Task: estimate the PBEsol result for orthorhombic Cu-Ni-Sn compound Cu₂NiSn (No. 38) (+2% biaxial strain in the (001) plane).
Answer: electronic density of states near the Fermi level (within about 0.2 eV) 0.432 states/eV per atom, strain energy 6.358 meV atom⁻¹ and mean in-plane stress σ_∥ (positive = tensile) 3.973 GPa

Task: estimate the LDA result for hexagonal BiCd₃PAs₂ (No. 187) (remark: doubtful).
Answer: electronic density of states near the Fermi level (within about 0.2 eV) 0.191 states/eV per atom